ωB97M-V//ωB97X-D3(BJ) predicts that the gas-phase oxidative-addition pathway from MoCl4 + NH3 to MoH(NH2)Cl4 (remark: this method missed its lab check on activation energies) has an activation enthalpy at 298 K (from separated reactants, triplet path) of 266.2 kJ/mol.
r²SCAN+rVV10//rev-vdW-DF2 gives the reaction MoHCp2* → MoH(Cp)* + (Cp)* on Si-terminated hexagonal MoSi2(10-11) (remark: the same calculation in rev-vdW-DF2 missed its lab check; the surface itself rearranges; a stray imaginary mode, so a lower structure may lie near; no saddle was found on the path) an energy of the proposed path's top above the adsorbed reactant of 0.18 eV.
CCSD(T)//ωB97X-D3(BJ) predicts that the gas-phase dissociative ionization e⁻ + nPrSH → CH3CH2CH2S⁺ (rearranged) + H + 2 e⁻ (parent molecule: 1-propanethiol) (remark: not checked against measurements) has a thermochemical threshold energy at 0 K of 10.63 eV.
r²SCAN+rVV10 gives 4-atom Sn nucleus on a Cu(100) substrate (most stable flat-lying geometry) a shortest Sn-Sn distance within the cluster of 3.01 Å, a shortest distance to a surface Cu atom of 2.55 Å, a net Bader charge on the cluster of 0.68 e, a net Hirshfeld spin moment on the cluster of 0.0 μB and an adhesion energy against the free cluster frozen in this shape (positive if bound) of 9.22 eV.
r²SCAN with HSE06 band edges gives strontium incorporated on the titanium sublattice in rhombohedral BaTiO3 (R3m, no. 160) (remark: a further charge may be stable) a highest stable charge of 0.00 e and a lowest stable charge of -2 e.
rev-vdW-DF2 predicts that 1T-HfSe2 (monolayer, free-standing), defect: Bi adatom (remark: such values missed their lab check) has a transition level above valence band (+2/+1) of -0.04 eV, a transition level below conduction band (+2/+1) of 0.61 eV, a transition level relative to the vacuum level (+2/+1) of -5.74 eV, a transition level above valence band (+1/0) of 0.18 eV, a transition level below conduction band (+1/0) of 0.38 eV and a transition level relative to the vacuum level (+1/0) of -5.51 eV.
B2GP-PLYP-D3(BJ)//ωB97X-D3(BJ) predicts that the gas-phase DEA reaction ZrI2 + e⁻ → ZrI + I⁻ (remark: not checked against measurements; a ground state's spin is unsure) has a thermochemical threshold energy at 0 K of 1.13 eV.
r²SCAN+rVV10 gives a gain peak (mostly the symmetric C-H stretch of CH3 bonded to Si) in the infrared difference spectrum (after less before, reacting groups only, field normal to the surface, 20 cm-1 line width) of the step SiMe3Cl → SiMe3* + Cl* on bare Si(100), with buckled dimers (p(2×2)) (1.2 nm² cell) (remark: the product may have lower forms) a harmonic wavenumber of 3007 cm-1.
RPBE predicts that the asymmetric 67° grain boundary (-4 7 -1)/(1 -6 13) in C11b WSi2 (remark: not checked against measurements) has a grain boundary energy of 1.99 J/m².
PBE0-D3(BJ)//ωB97X-D3(BJ) gives the gas-phase dissociation NiOI → NiI + O (remark: not checked against measurements; the double hybrid and the other functionals disagree) a bond dissociation energy at 0 K of 3.22 eV.
ωB97M-V//ωB97X-D3(BJ) gives the reactant complex of the gas-phase reaction MoOF4 + SiH3OH → Mo(OSiH3)(OH)F4 (singlet; second reactant: a molecular model of a lone silanol, in its smallest model; surface modeled: silica) (remark: not checked against measurements) an enthalpy at 298 K relative to the separated reactants of -65.1 kJ/mol.
r²SCAN+rVV10 predicts that (001)-oriented polar orthorhombic ZrO2 (space group Pca2_1) between short-circuited (111)-oriented rhodium electrodes (thickness 8 cation planes, fcc-Rh strained in plane to the ferroelectric, atomically sharp interfaces, monodomain, polarization with respect to the cubic fluorite phase) (remark: not checked against measurements) has an out-of-plane electric field in the film (negative if it opposes the polarization) of 2.1 MV/cm.
ωB97M-V/SMD//B3LYP-D4 gives the aqueous oxidation of the Si-Si bond of SiH(OH)-SiH2 in the ring SiH(OH)(SiH2)4 (a cluster model of amorphous silicon) by HO2⁻ (with 3 extra water molecules treated explicitly, 1 mol L⁻¹ etchant, oxidation via a multistep mechanism) (remark: this method missed its lab check) a Gibbs energy of the reactant complex relative to the separated reactants (25 °C) of -14.3 kJ/mol, a Gibbs energy of the first transition state relative to the separated reactants (Si-O forms, 25 °C) of 11.5 kJ/mol, a Gibbs energy of the intermediate relative to the separated reactants (adduct, 25 °C) of -10.6 kJ/mol, a Gibbs energy of the second transition state relative to the separated reactants (Si-O forms, Si-Si breaks, O-O breaks and H transfer, 25 °C) of 5.6 kJ/mol and a Gibbs energy of the product complex relative to the separated reactants (25 °C) of -539.0 kJ/mol.
DFT (r2SCAN) predicts that a substitutional chlorine impurity (Cl_O) in amorphous InGaZnO4 prepared by melt quenching at 270 K/ps (charge +1, as a chloride ion, with Cl bonded to Ga at 2.21 Å, Ga at 2.29 Å, Zn at 2.81 Å, In at 2.97 Å) (remark: a learned potential made the glass) has a highest harmonic wavenumber of the defect's atoms, with the host held of 357 cm-1 and a Bader charge of that Cl of -0.62 e.
RPBE ΔSCF on r²SCAN+rVV10 geometries predicts that a C atom (bonded to 3 H and Hf) of intact adsorbed HfCp2Me2 on Mo(110)-(2×1) with 0.5 ML of O in threefold hollow sites (0.89 nm⁻² coverage) (remark: not checked against measurements; at best metastable, as a reacted form is lower; the hole is probably overscreened in this small cell) has a core-level C 1s binding-energy shift (relative to C bonded to 3 H and Hf in gaseous HfCp2Me2, after adding the adsorbate-free surface's work function) of 0.20 eV.
PBEsol ΔSCF on r²SCAN+rVV10 geometries predicts that a Br atom (bonded to H, and to Ru of the surface; donating an H bond to O) of intact adsorbed HBr on O(2×2)/Ru(0001) surface with hcp-site O at 1/4 ML coverage (0.99 nm⁻² coverage) (remark: not checked against measurements; at best metastable, as a reacted form is lower) has a core-level Br 3d5/2 binding-energy shift (relative to Br bonded to H in gaseous HBr, after adding the adsorbate-free surface's work function) of -1.62 eV.
DFT (r2SCAN) predicts that an O atom (neighbours Ga at 1.88 Å (which has 4 O), Ga at 1.88 Å (4 O), Ga at 1.92 Å (3 O); 2.96 Å from the defect) at an O vacancy holding one H (charge 0; as H on metal; the missing O was bonded to 2 Ga and 1 Zn; nearest metals Ga at 1.6 Å, Ga at 1.8 Å, Zn at 2.2 Å, Ga at 2.9 Å and Ga at 3.1 Å) in a-GaZnO (Ga:Zn = 5:1) (remark: a learned potential made the glass; it may ionize in a larger cell; this form is never the stable one in HSE06) has a net s spin on the atom (in its PAW sphere) of 0.007 electrons and a net p spin on the atom (in its PAW sphere) of 0.056 electrons.
rev-vdW-DF2 predicts that an ordered monolayer of the alcohol C4H10O (R-OH → RO* + ½ H2, R = butyl) on clean Co(0001) (areal density 5.44 nm⁻², 2-molecule supercell) (remark: not checked against measurements) has a reaction energy per molecule (from the uncoated surface and the gas, negative if favourable) of -0.93 eV, a reaction energy per area (from the uncoated surface and the gas, negative if favourable) of -5.1 eV/nm² and a work function of the uncoated surface of 5.23 eV.
ωB97M-V/SMD//B3LYP-D4 predicts that the cleavage of the SiH(OH)-Si backbond by OH⁻ in water on an edge of the H-capped Si10 cage model of Si(100) (microsolvated by 3 extra waters, 1 mol/L etchant, associative route) (remark: this method missed its lab check) has a Gibbs energy barrier at 25 °C (largest rise from the reactants or any minimum reached first) of 57.0 kJ/mol, a log10 of the Eyring rate per bond in s⁻¹ (25 °C, 1 mol/L of etchant) of 2.8 and a log10 of the second-order Eyring rate constant per bond in L mol⁻¹ s⁻¹ (25 °C, dilute limit) of 6.4.
HISS gives a Si dangling bond (backed by two Si and one O) with added F near the interface of SiO2 on Si(001) (model 3) (Si side of interface 2, d = 0.8 Å) (remark: one site in one model; the site was built around H, so may be tight; a lower structure may be missing; not checked against measurements) a binding energy (positive if bound) relative to a free F atom (charge 0 before and after) of 5.74 eV, a binding energy (positive if bound) relative to a free F atom (Fermi level at the VBM of Si) of 5.06 eV, a binding energy (positive if bound) relative to a free F atom (Fermi level at mid-gap of Si) of 5.74 eV and a binding energy (positive if bound) relative to a free F atom (Fermi level at the CBM of Si) of 5.74 eV.
LC-ωPBE-D3(BJ)/SMD//B3LYP-D4 gives Si–Si bond oxidation by H2O2 in the presence of NH3 in water (Si(OH)3-SiH3 cluster model of Si) (3 additional explicit water molecules, 1 M preassociated etchant, stepwise oxidation) (remark: this method missed its lab check) a Gibbs energy barrier at 25 °C (largest rise from the reactants or any minimum reached first) of 77.9 kJ/mol and a log10 of the Eyring rate per bond in s⁻¹ (25 °C, 1 mol/L of preassociated etchant) of -0.9.
HSE06 on r²SCAN geometries predicts that an O atom (bonded to 2 In and 2 Zn at 1.99 to 2.18 Å) in amorphous phase of In-Ga-Zn-O with 2:1:1 cation stoichiometry (quenched, defect-free, sample ID 5) (remark: such values missed their lab check; a learned potential made the glass) has a quadrupole coupling C_Q of ¹⁷O of -1.72 MHz.
rev-vdW-DF2//r²SCAN+rVV10 predicts that the reaction [C4H7O]* + MoCl5 → Cl* + [C4H7O]MoCl4* at a full inhibitor layer of butanal (bound by butanal → C4H7O* + ½ H2; 5.6 per nm²) on clean (100) surface of TiN (A = 1.78 nm² per cell) (remark: not checked against measurements; the top may be a constrained point on the way into the layer) has a transition-state energy (relative to the separated reactants) of 0.57 eV.
r²SCAN-D4//ωB97X-D3(BJ) predicts that the gas-phase dissociation SnMe2(NH2) → SnMe2 + NH2 (remark: not checked against measurements) has a bond dissociation energy at 0 K of 2.14 eV.
DFT (r2SCAN) predicts that crystalline GaAs (F-43m) containing 6.25 Sn_Ga impurities per hundred Ga sites (1.4×10²¹ cm⁻³) (without spin-orbit coupling, periodic arrangement of neutral dopant atoms, undoped bulk r2SCAN cell dimensions) (remark: not checked against measurements; the Fermi level is uncertain; the sampled k-points may miss some valleys) has a Fermi level above the conduction band edge of 0.828 eV.
r²SCAN+rVV10 gives one He atom in glassy Al2O3 (guest in the most stable position of one cell, its centre 2.34 Å from the nearest atom of the empty glass, nearest guest–host pair He–Al at 2.36 Å) (remark: not checked against measurements; a learned potential made the glass) a solution energy (from the free gas, negative if bound) of 0.23 eV and a zero-point correction to the solution energy of 0.05 eV.
a collision-limit estimate on PBE0-D3(BJ) with Lindemann falloff gives the gas-phase reaction Al(CH3CH(CH2)CH3)2(Me-amd) → Al(CH3CH(CH2)CH3)2 + Me-amd (Me-amd: N,N'-dimethylacetamidinate) (remark: not checked against measurements) a log10 of an upper bound on the rate constant in s⁻¹ (300 °C, in 100 Pa of N2) of -23.5.
r²SCAN-D4//ωB97X-D3(BJ) predicts that the fragmentation of gaseous CHF2OCH3 into CHF2O and CH3⁻ upon electron capture (parent molecule: difluoromethyl methyl ether) (remark: not checked against measurements) has a thermochemical threshold energy at 0 K of 3.67 eV.
r²SCAN-D4//rev-vdW-DF2 gives solid Zr(C4H9Se)2(C5H5)2 (C4H9Se has SMILES CC(C)(C)[Se-]) (molecular crystal, space group P41212, 4 formula units per primitive cell) (remark: the same calculation in rev-vdW-DF2 missed its lab check on differences between like compounds) a static sublimation energy (no vibrations) of 122.3 kJ/mol, a sublimation enthalpy at 298 K of 116.7 kJ/mol and a D4 dispersion part of the static sublimation energy of 76.2 kJ/mol.
r²SCAN+rVV10 gives polar orthorhombic (Pca21) Hf0.5Zr0.5O2 with Ge on 6.25% of the cation sites ((001) film at 0% biaxial strain, one quasi-random Hf15Zr15Ge2O64 cell, single domain, axis 1 the long one and 3 along the polarization as counted from fluorite) (remark: not checked against measurements) an elastic constant C44 of 86 GPa, an elastic constant C55 of 69 GPa and an elastic constant C66 of 112 GPa.
r²SCAN + T-matrix and Boltzmann transport gives ruthenium incorporated on the boron sublattice in zinc blende BP (F-43m, no. 216) (charge +1, defect conc. 1E20 cm-3, w/o free-carrier scattering) (remark: this method missed its lab check on dopants that give free carriers) a lattice thermal conductivity at 200 K of 217 W/(m K), a lattice thermal conductivity at 400 K of 116 W/(m K) and a lattice thermal conductivity at 600 K of 84.7 W/(m K).
r²SCAN+rVV10 predicts that FE PbTiO3 (tetragonal, P4mm, (001) orientation) between the Ru-terminated faces of two RuAl(001) electrodes shorted together (17-cation-layer film, PbO termination, CsCl-structured RuAl strained to the film lattice, abrupt monodomain model) (remark: not checked against measurements; the electrode is strained by up to 8.0%) has an out-of-plane zero-field polarization of the structure in the film's middle of 95.3 μC/cm², an electric displacement field in the film's middle of 95.6 μC/cm² and an out-of-plane strain in the film's middle (relative to the bulk at the same in-plane lattice) of 0.6 %.